the aqueous conversion of [Y(C6H4O7)(H2O)5]⁻ (dodecahedral, singlet, ligand bound by 1 alcohol O and 2 carboxyl O) to [Y(C6H5O7)(OH)(H2O)4]⁻ (dodecahedral, singlet, ligand bound by 1 alcohol OH and 2 carboxyl O, protonated at coordinated alcohol O) (balanced by liquid water; ligand, in any protonation state: citrate) was studied in ωB97M-V/SMD//B3LYP-D4 with no outer waters (remark: not checked against measurements), where its standard Gibbs energy change at 25 °C equals 1.3 kJ/mol.
the aqueous conversion of [Ge(C2H4O2)(OH)4]²⁻ (octahedral, singlet, ligand bound by 2 alcohol O) to [Ge(C2H5O2)(OH)5]²⁻ (octahedral, singlet, ligand bound by 1 alcohol O, protonated at alcohol O) (balanced by liquid water; ligand, in any protonation state: ethylene glycol) was studied in PBE0-D3(BJ)/SMD//B3LYP-D4 with no outer waters (remark: not checked against measurements), where its standard Gibbs energy change at 25 °C equals 24.0 kJ/mol.